When barium strontium titanium oxide (BaSrTi$_2$O$_6$) (Amm2, orthorhombic) (+1.5% [001] uniaxial strain, lateral dimensions fixed) is calculated with DFT-PBE (remark: doubtful), the directionally averaged hole effective mass (harmonic mean) is 1.261 m0. We ran SCAN on yttrium niobium oxide (YNbO$_4$) (P$\bar{4}$m2, tetragonal) (remark: doubtful) and found that its directionally averaged hole effective mass (harmonic mean) is 1.402 m0. We ran rVV10 on potassium tantalum oxide (KTaO$_3$) (Pm$\bar{3}$m, cubic) (remark: doubtful) and found that its directionally averaged hole effective mass (harmonic mean) is 1.520 m0. When sodium niobium oxide (NaNbO$_3$) (Amm2, orthorhombic) (-3% [010] uniaxial strain, lateral dimensions fixed) is calculated with DFT-PBE (remark: doubtful), the directionally averaged hole effective mass (harmonic mean) is 1.583 m0. We ran DFT-r2SCAN on cadmium lead oxide (Cd$_3$Pb$_5$O$_8$) (Imm2, orthorhombic) (remark: doubtful) and found that its directionally averaged hole effective mass (harmonic mean) is 2.519 m0. We ran DFT-PBE on α-NaOH (Cmcm, orthorhombic) (-1.5% [100] uniaxial strain, lateral dimensions fixed) (remark: doubtful) and found that its directionally averaged hole effective mass (harmonic mean) is 2.350 m0. We ran AM05 on SnSiO$_4$ (P2$_1$, monoclinic) (+1.2% strain applied along the [100] axis) and found that its directionally averaged hole effective mass (harmonic mean) is 4.499 m0. We ran DFT (LDA) on RuFe3C4 (R3) (remark: doubtful: the gap is so narrow that the bands may be inverted) and found that its directionally averaged hole effective mass (harmonic mean) is 1.500 m0. We ran DFT-r2SCAN on Rb$_{12}$IClBr$_{10}$ (C2/m, monoclinic) (at 3 GPa) (remark: doubtful) and found that its directionally averaged hole effective mass (harmonic mean) is 1.142 m0. When B6N5P (Cm) (+1% biaxial strain in the (010) plane) is calculated with DFT-PBEsol (remark: doubtful), the directionally averaged hole effective mass (harmonic mean) is 0.312 m0. When strontium hafnium lead oxide (Sr$_2$HfPbO$_6$) (P4/mmm, tetragonal) is calculated with r2SCAN+rVV10 (remark: doubtful), the directionally averaged hole effective mass (harmonic mean) is 0.549 m0. When copper phosphide (CuP$_2$) (P2$_1$/c, monoclinic) (+0.8% strain applied along the [010] axis) is calculated with DFT-PBEsol (remark: doubtful), the directionally averaged hole effective mass (harmonic mean) is 0.442 m0. When ScSi$_2$NbO$_8$ (I$\bar{4}$m2, tetragonal) is calculated with DFT-PBEsol, the directionally averaged hole effective mass (harmonic mean) is 2.246 m0. When HfZrSiGeO$_8$ (I$\bar{4}$m2, tetragonal) ((001) in-plane biaxial strain of +2.4%) is calculated with DFT-PBE, the directionally averaged hole effective mass (harmonic mean) is 2.515 m0, the E$_{strain}$ is 12.59 meV/atom and the mean in-plane stress σ$_∥$ (positive = tensile) is 7.062 GPa. When cubic KZnF$_3$ (-2.25% strain applied along the [001] axis) is calculated with rSCAN (remark: doubtful), the directionally averaged hole effective mass (harmonic mean) is 1.122 m0. When NaCa$_2$LaTi$_4$O$_{12}$ (P$\bar{4}$2m, tetragonal) is calculated with DFT-r2SCAN, the directionally averaged hole effective mass (harmonic mean) is 1.770 m0. When h-BN ((0001) in-plane biaxial strain of -2%) is calculated with DFT (LDA) (remark: doubtful), the directionally averaged hole effective mass (harmonic mean) is 1.057 m0. We ran DFT-PBE on W$_4$S$_5$Se$_3$ (P3m1, trigonal) ((0001) in-plane biaxial strain of -2%) and found that its directionally averaged hole effective mass (harmonic mean) is 1.182 m0. We ran DFT-PBEsol on HfP2S6 (Fdd2) (-1% biaxial strain in the (001) plane) and found that its directionally averaged hole effective mass (harmonic mean) is 1.455 m0, its E$_{strain}$ is 0.410 meV/atom and its mean in-plane stress σ$_∥$ (positive = tensile) is -0.170 GPa. We ran DFT-PBEsol on BeZn3S4 (P3m1) (-2% biaxial strain in the (11-20) plane) and found that its directionally averaged hole effective mass (harmonic mean) is 0.516 m0, its E$_{strain}$ is 7.370 meV/atom and its mean in-plane stress σ$_∥$ (positive = tensile) is -3.124 GPa. We ran TASK on rutile TiO$_2$ (at 12 GPa) and found that its directionally averaged hole effective mass (harmonic mean) is 2.668 m0. In the lab, TiO2 (anatase, I41/amd) at ambient pressure shows a hole mass of 0.8 m_e (298 K). We ran DFT-PBEsol on scandium oxide (Sc$_2$O$_3$) (C2/m, monoclinic) (with the lattice vectors of In$_2$O$_3$) (remark: doubtful) and found that its directionally averaged hole effective mass (harmonic mean) is 1.967 m0. When tungsten nitride (WN$_2$) (Fd$\bar{3}$m, cubic) (+4.5% [001] uniaxial strain, lateral dimensions fixed) is calculated with DFT-PBEsol (remark: doubtful), the directionally averaged hole effective mass (harmonic mean) is 0.192 m0. When Ag3AsS3 (R3c) (+3% uniaxial strain along [0001]) is calculated with DFT-PBEsol, the directionally averaged hole effective mass (harmonic mean) is 0.486 m0, the E$_{strain}$ is 0.532 meV/atom and the uniaxial stress (tension positive) is 0.277 GPa.